DFT results

compound; system; functional; remark; result
amorphous indium gallium oxide (2:1 In:Ga) with one O replaced by F; oxygen position formerly bound to one gallium (1.83 Å) and two indium atoms (2.03, 2.11 Å); DD-PBE0; "a learned potential made the glass; not checked against measurements; one site in one model"; Fermi level, counted upwards from the conduction band minimum, at which the ion takes two electrons and parts into a neutral O vacancy and a distant ion (charge +1) 0.51 eV
reaction Zr(cyclo[CCHCHCHCH])* → Zr* + cyclo[CCHCHCHCH]* on Al-terminated D023-ZrAl3(110); -; harmonic transition-state theory on rev-vdW-DF2; this method missed its lab check on barriers; "log10(k1/s⁻¹), forward step, T = 200 °C -10.9; log10(k1/s⁻¹), forward step, T = 300 °C -6.7; log10(k1/s⁻¹), forward step, T = 400 °C -3.7; log10(k_rev/s⁻¹) at 300 °C, per site at unit coverages 7.2"
amorphous In-Ga-Zn oxide (In:Ga:Zn = 2:1:3); "Zn atom (bonded to 5 O; 2.41 Å from the defect) at interstitial H (charge -1; as a hydroxyl; nearest metals Zn at 2.4 Å, Ga at 2.4 Å, In at 2.6 Å, In at 2.8 Å and Zn at 3.0 Å)"; LAK on r2SCAN geometries; "such values missed their lab check; a learned potential made the glass; metals trap two of the electrons, and in HSE06 such forms are almost never as stable as charge +1; the sign means little, as η is near 1"; nuclear quadrupole coupling constant C_Q of ⁶⁷Zn -25.3 MHz
Si₃H₈(ads) → SiH₃SiHSiH₃(ads) + H(ads) on Mo₃Si(110) (Si termination, I precoverage 5.9 nm⁻²); lateral cell area: 1.35 nm²; r2SCAN+rVV10//rev-vdW-DF2; "the same calculation in rev-vdW-DF2 missed its lab check on clean surfaces' barriers; the layer rearranges into a higher form than its reference, and a lower one may exist"; apparent activation energy relative to the gas-phase reactant 0.71 eV